{"formula": "monoclinic In₂SiGeO₇", "sg": "Cm, No. 8", "xc": "PBEsol", "remark": "doubtful", "directionally averaged hole effective mass (harmonic mean) [mₑ]": 1.676}
{"formula": "rhombohedral graphite (carbon)", "xc": "rev-vdW-DF2", "unit-cell edge length a [Å]": 2.466, "unit-cell parameter c [Å]": 9.974, "crystallographic density Dx [g/cm³]": 2.279, "mean NN distance [Å]": 1.423, "average interlayer distance d [Å]": 3.325, "experiment": "a = 2.46, c = 10.1 Å (graphite, rhombohedral (β), hexagonal axes); C (hexagonal diamond (lonsdaleite, 2H), P63/mmc): density 3.52 g/cm³ (theoretical density from lattice constants)"}
{"formula": "trigonal CdZnTe₂", "sg": "P3m1, No. 156", "xc": "r2SCAN", "calculated widest band gap in the vicinity of the Fermi level [eV]": 1.243, "calculated gap between the highest occupied and lowest unoccupied levels [eV]": 1.243}
{"formula": "CsRbO6Cl2", "sg": "R3m", "case": "neutral Cl vacancy (site 2 of 2), 30-atom cell", "xc": "r2SCAN", "total spin moment ms of the cell [Bohr magnetons]": 1, "largest local magnetic moment (spin contribution) [Bohr magnetons]": 0.367}